Calculated properties

[GGA-PBEsol] Cu (space group Fm-3m), adsorbed atomic I on the (111) surface, unreconstructed, with the A step (close-packed, with a square microfacet), on the vicinal (557) surface with terraces 12.4 Å wide, one I per 7.6 Å of step, with I in the terrace's middle, in an hcp hollow, bonded to 3 Cu of the terrace (remark: converged only to about 0.04 eV): work function change relative to the clean surface = -0.14 eV
[GGA-PBEsol] Rh (space group Fm-3m), solute Al on the (111) surface, unreconstructed, with the B step (close-packed, with a triangular microfacet), on the vicinal (332) surface with terraces 12.3 Å wide, one Al per 8.0 Å of step, with Al in place of a step-edge Rh atom (remark: converged only to about 0.04 eV): work function change relative to the clean surface = 0.02 eV